At the DFT (r2SCAN) level, the Cu2MnSn (110) surface (Fm-3m, No. 225) shows an electron work function of 4.49 eV.